Calculated properties

* ThTaB4 (Cmmm, orthorhombic), (131) slab: r²SCAN+rVV10 work function 3.71 eV
* Sc4SiTe3 (P2/c, monoclinic), (011) slab: r²SCAN work function 3.39 eV
* Sc3ZnGa2 (Cmcm, orthorhombic), (112) slab: r²SCAN work function 3.52 eV
* VMo2O6 (P42/mnm, tetragonal), (101) slab: r²SCAN+rVV10 work function 5.44 eV
* Gd2AsI2 (P-3m1), (0001) surface: r²SCAN+rVV10 work function 3.95 eV
* SrPd2Ag3 (P6/mmm, hexagonal), (10-11) slab: r²SCAN work function 3.94 eV
* CaZnPb (P63mc, hexagonal), (11-20) slab: r²SCAN work function 3.66 eV
* Sc12Cu5In (Immm, orthorhombic), (011) slab: r²SCAN work function 3.80 eV
* Zr3AsN (Cmcm), (130) surface: r²SCAN work function 3.51 eV
* Cu5Si2 (C2/m), (31-1) surface: r²SCAN work function 4.88 eV
* Sc2Zr3Ge4 (P41212, tetragonal), (101) slab: r²SCAN work function 4.40 eV
* Hf4O (Cmce, orthorhombic), (021) slab: r²SCAN+rVV10 work function 3.43 eV